Computed values

We ran scalar-relativistic r2SCAN on an isolated pair of neutral Ti and Y atoms (lowest electronic state found, classical scattering by the repulsive part of the potential, by centre-of-mass energy) (remark: not checked against measurements) and found that its transport cross section at 100 eV is 4.00 Å², its transport cross section at 300 eV is 2.47 Å², its transport cross section at 1000 eV is 1.30 Å² and its transport cross section at 3000 eV is 0.637 Å². When the P_{Si}–H_{i} complex in sinoite (disilicon dinitride oxide) (charge -1, spin 1/2, about C1 symmetry, nucleus: Si with 1 O at 1.62 Å and 3 N at 1.73 to 1.74 Å, 3.11 Å from the atom with the most spin) is calculated with r2SCAN on HSE06 geometries (remark: this charge is never the stable one; the isotropic part lacks core polarization), the A_iso(²⁹Si) is -19.2 MHz and the ²⁹Si anisotropic hyperfine parameter b (with A∥ = a + 2b) is -1.65 MHz. When the As_{N}–V_{Ga} complex in hexagonal gallium nitride (net spin 1 μB at charge 0 and 0 μB at charge -1) is calculated with HSE (remark: the same atoms are lower as another defect; it has rearranged away from the named sites; one charge is never the lowest (negative U)), the (0/−1) level relative to the valence band maximum is 2.96 eV and the (0/−1) level's depth below the conduction band minimum is 0.26 eV. When an O atom (neighbours Ga at 1.87 Å (which has 4 O), Ga at 1.88 Å (3 O), In at 2.24 Å (5 O); 3.18 Å from the defect) at an O vacancy (charge +1; the missing O was bonded to 2 In and 1 Ga; nearest metals Ga at 1.9 Å, In at 2.1 Å, In at 2.4 Å, Ga at 3.0 Å and Ga at 3.4 Å) in amorphous InGaO_x (In/Ga = 1/2) is calculated with r²SCAN (remark: a learned potential made the glass; this form is never the stable one in HSE06), the s-channel spin population in the atom's projector augmented-wave sphere is 0.004 electrons and the p-projected spin density integrated over the atomic PAW sphere is 0.058 electrons. We ran r2SCAN-D4/SMD//B3LYP-D4 on the aqueous reaction Si(NH2)(OH)2-NH2 + HF + H3O⁺ (Si–N cleavage, silicon nitride cluster model) (3 further explicit waters, etchant at 1 mol/L, its parts already together, associative path) (remark: this method missed its lab check; the change with temperature is unreliable; ωB97M-V's Si-N barriers are far below those from measured etch rates) and found that its log10 of the Eyring rate constant per bond (s⁻¹) at 80 °C and 1 M preassociated etchant is 5.5. We ran ωB97M-V//r2SCAN+rVV10 on the ligand transfer F* + SiCl4 → Cl* + SiFCl3, which hands Cl to a top Al atom (originally bonded to 3 O and 3 F; already with 1 Cl in place of as many F) on fluorinated α-Al2O3(0001), θ(F) = 15.3 nm⁻² (1.37 nm² cell) (remark: not checked against measurements; a surface atom is also pulled from its site) and found that its ΔE from separated reactants to adsorbed products, prior to desorption is 1.49 eV. We ran r2SCAN ΔSCF on HSE06 geometries on an O atom (bonded to 3 Al at 1.78 to 1.93 Å; 2.3 Å from the defect's centre; 4.6 Å into the amorphous Al2O3 from the interface) at an O vacancy (charge 0; 5.4 Å into the amorphous Al2O3 from the interface) in a stack of β-Ga2O3(-201) capped with amorphous Al2O3 (remark: atoms' shifts narrowly missed their lab check; one small model of the interface; the glass has partly ordered; includes this model's interface dipole) and found that its core-level O 1s binding-energy shift (relative to the mean line inside the β-Ga2O3 without the defect) is -0.52 eV. When Zr(NMe2)4 adsorbed on bare W(110) (coverage 0.88 per nm², reacted: split into ZrC8H23N4 (on W) and H (on W), 2 C-H bonds opened and 1 Zr-H bond formed) is calculated with rev-vdW-DF2 (remark: the same calculation in r2SCAN+rVV10 missed its lab check; other products may be lower), the energy of reactive adsorption from the gas phase, negative for exothermic adsorption is -4.49 eV. We ran r2SCAN + Boltzmann transport on hcp Ru(11-20) roughened by 0.5 monolayer of its own atoms on random lattice sites (mean of 2 samples, 80 Å² surface cell) (remark: this method missed its lab check) and found that its diffusivity of surface scattering, 1 - p (0 if perfectly specular) is 0.809, its Δρ·d per surface, thick-film limit, averaged over current directions is 6.23 μΩ cm nm, its Δρ·d per surface, thick-film limit, I ∥ [0001] is 3.35 μΩ cm nm and its Δρ·d per surface, thick-film limit, I ∥ [1-100] is 9.11 μΩ cm nm. When the gas-phase conversion of CoCl2 to CoClI via protonolysis by HI with release of HCl is calculated with r2SCAN-D4//ωB97X-D3(BJ) (remark: the same calculation in ωB97M-V missed its lab check on transition metals' reaction enthalpies), the Δ_rH(298 K) is -16.3 kJ mol⁻¹. When outward diffusion of H at the Rh(100) surface (1.7 H atoms/nm², from its most stable site 2.15 to 4.3 Å deep to that up to 2.15 Å deep) is calculated with BEEF-vdW on rescaled rev-vdW-DF2 geometries, the overall classical barrier height (ZPE excluded) is 0.41 eV. When a rutile TiO2 supercell (8 formula units) containing 1 oxygen vacancy and 2 Y substituting for Ti (lowest arrangement found, (110) film at +2% biaxial strain, space group Imm2, the ideal rutile cell's axes a ≤ b) is calculated with PBEsol on r2SCAN+rVV10 geometries (remark: not checked against measurements; for one orientation of the dopants), the average Born effective charge of Ti along the a axis is 5.22 e, the mean Ti BEC along b is 5.22 e, the average Born effective charge of Ti along the c axis is 5.97 e, the average Born effective charge of Y along the a axis is 4.09 e, the mean Y BEC along b is 4.09 e and the average Born effective charge of Y along the c axis is 4.69 e. When the N_{Ge}–Si_{Ge} complex in alpha-germanium (at the measured lattice, charge 0, Cs symmetry, local vibrational mode: the 2nd highest of 5) is calculated with HSE, the harmonic vibrational frequency (64-site supercell, single k-point) is 496 cm⁻¹. We ran rev-vdW-DF2 on the reaction CH3NCH* → CH2NCH* + H* on Hf/N-terminated HfN(100) (remark: this method missed its lab check; the program warned about an electronic state) and found that its E_a from the adsorbed reactant is 1.24 eV. When interstitial hydrogen in amorphous InGaZnO4 is calculated with HSE (remark: a learned potential made the glass; not checked against measurements; in r2SCAN it would probably ionise first at some sites), the site-to-site standard deviation of the lowest H hopping barrier, metal-to-metal hops, q = -1 is 0.34 eV. When the gas-phase ion-pair formation e⁻ + BBr3(thf) → BBr3⁻ + THF⁺ + e⁻ (thf: tetrahydrofuran) is calculated with ωB97M-V//ωB97X-D3(BJ) (remark: not checked against measurements), the 0 K thermochemical threshold energy is 9.31 eV. We ran PBE0-D3(BJ)/SMD//B3LYP-D4 on the oxidation by H2O2(aq) combined with H3O⁺ of the gallium-phosphorus bond in the Ga(OH)2(H2O)-PH2 cluster used to model GaP (3 further explicit waters, etchant at 1 mol/L, its parts already together, multistep oxidation) (remark: this method missed its lab check; the change with temperature is unreliable; the metal has fewer neighbors than in many solids, so may react far more easily than its film; the metal may hold too few waters; ωB97M-V's barriers on metals are below measured ones) and found that its log10 of the Eyring rate constant per bond (s⁻¹) at 80 °C and 1 M preassociated etchant is -0.2. When slip by [001] on (010) in PdGe [Pnma] (between atomic planes 1.78 Å apart, axes b < a < c) is calculated with r²SCAN, the magnitude of the slip vector is 6.281 Å. When the aqueous cleavage of the Sn-O bond of Sn(CH3)(OH)2-OSn(OH)2CH3 (a cluster model of a tin-oxo resist) by H2O2 (keeping its O-O bond) (3 further explicit waters, etchant at 1 mol/L, a path on which the metal first binds the new group) is calculated with ωB97M-V/SMD//B3LYP-D4 (remark: this method missed its lab check; includes the metal's uptake of water; the metal may hold too few waters; forms with a further bridge, which can be much lower, were left out), the product complex (PC) electronic energy relative to infinitely separated reactants is -62.9 kJ mol⁻¹. When the gas-phase dissociative ionization e⁻ + VMe → V + CH3⁺ + 2 e⁻ is calculated with CCSD(T)//ωB97X-D3(BJ) (remark: not checked against measurements; a ground state's spin is unsure), the 0 K thermochemical threshold energy is 11.94 eV. We ran r2SCAN on HSE06 geometries on the Au_{Si}–N_{Si} complex in diamond cubic silicon [#227] (charge -1, spin 1/2, about Cs symmetry, nucleus: Si with 4 Si at 2.36 Å, 5.87 Å from the atom with the most spin, mean of 2 alike) and found that its spin density integrated over the atom's Voronoi cell is 0.015 electrons. When gaseous BF(OH2)⁻ (doublet, in loosely held pieces, anion of: aquafluoroboron) is calculated with ωB97X-D3(BJ), the B–F distance is 1.391 Å and the B–O distance is 1.261 Å. When gaseous Co(OAc) (name: (acetato)cobalt) is calculated with ωB97M-V//ωB97X-D3(BJ) (remark: not checked against measurements), the ionisation energy (vertical) is 7.56 eV, the adiabatic IE is 7.30 eV, the EA_vert is 0.83 eV and the adiabatic electron affinity (rearranged anion) is 1.08 eV. We ran PW6B95-D3(BJ) on a saddle from the learned potential OrbMol-v2 on the gas-phase activation of N2H4 by Ru(tmm)(CO)2 leading to the oxidative addition product Ru(NH2)2(tmm)(CO)2 (tmm: trimethylenemethane) (remark: not checked against measurements; DFT didn't confirm this saddle) and found that its transition-state electronic energy relative to the separated reactants (triplet path) is 213.7 kJ/mol. We ran HSE on the V_{Al}–V_{N} complex in wurtzite aluminum nitride (in its lowest form at each charge) (remark: not checked against measurements) and found that its Fermi level above E_V at which the stable charge state changes between -1 and -2, for a hydrostatic volume change of -1.5% is 2.438 eV, its Fermi level above E_V at which the stable charge state changes between -1 and -2, for a hydrostatic volume change of +1.5% is 2.550 eV, its (-1/-2) charge transition level above the VBM at -2% biaxial strain in the (001) plane is 2.605 eV, its (-1/-2) charge transition level above the VBM at +2% biaxial strain in the (001) plane is 2.390 eV, its thermodynamic transition level (-1/-2) relative to the valence band maximum, uniaxial stress along [100] giving -1% strain, energetically preferred orientation is 2.501 eV and its thermodynamic transition level (-1/-2) relative to the valence band maximum, uniaxial stress along [100] giving +1% strain, energetically preferred orientation is 2.464 eV. When a single Mo adatom on fcc Co(111) is calculated with transition-state theory on RPBE (remark: the same calculation in r2SCAN+rVV10 missed its lab check on barriers), the adatom hop rate per path along the easy diffusion direction at 25 °C is 5.2e+06 s⁻¹, the adatom hop rate per path along the easy diffusion direction at 100 °C is 7.6e+07 s⁻¹, the adatom hop rate per path along the easy diffusion direction at 250 °C is 1.6e+09 s⁻¹ and the adatom hop rate per path along the easy diffusion direction at 400 °C is 8.8e+09 s⁻¹. We ran scalar-relativistic PBE0 on an isolated neutral Re–Bi atom pair (lowest electronic state found, relative to the separate atoms) (remark: not checked against measurements; lacks spin-orbit coupling, which matters here) and found that its energy relative to the separated atoms at R = 2 Å is 2.867 eV, its energy relative to the separated atoms at R = 2.2 Å is -0.388 eV and its energy relative to the separated atoms at R = 2.4 Å is -1.395 eV. When gaseous Sc(OMe) (name: methoxoscandium) is calculated with ωB97M-V//ωB97X-D3(BJ) (remark: not checked against measurements; unsure, as CCSD(T) disagrees; not a one-electron transition, so may not be a spectrum's first strong band), the ionisation energy (vertical) is 6.12 eV. When polar orthorhombic (Pca21) HfO2 with N on 3.12% of the anion sites and F on 3.12% of the anion sites (stress-free, Hf32O60N2F2 cell) is calculated with r2SCAN+rVV10, the direction-averaged clamped-strain static permittivity is 20.7, the static dielectric tensor component ε_11 at fixed strain, with 1 along the long axis a is 18.7, the ε_22^S (static) is 21.7 and the clamped static relative permittivity along the polar axis c is 21.7. We ran ωB97X-D3(BJ) on gaseous BeBr2⁻ (doublet, anion of: beryllium dibromide) and found that its zero-point energy E_ZP is 0.072 eV. When the gas-phase dissociative electron attachment e⁻ + ZrEtCl2 → ZrCl2 + C2H5⁻ is calculated with B2GP-PLYP-D3(BJ)//ωB97X-D3(BJ) (remark: not checked against measurements), the 0 K thermochemical threshold energy is 3.32 eV. We ran r2SCAN+rVV10 on polar orthorhombic (Pca21) Hf0.5Zr0.5O2 with Al on 6.25% of the cation sites, compensating vacancies on 1.56% of the O sites and uncompensated vacancies on 3.12% of the O sites (stress-free, one quasi-random Hf15Zr15Al2O61 cell, uniform polarization reversal with oxygen crossing the cation planes, through Pbcm) (remark: not checked against measurements) and found that its polarisation switching barrier is 142.5 meV per formula unit, its end-point energy difference of the switching path (final minus initial) at fixed dopant arrangement is 38.1 meV per formula unit and its spontaneous polarisation along c, taken as half the switched charge is 70.9 μC/cm2.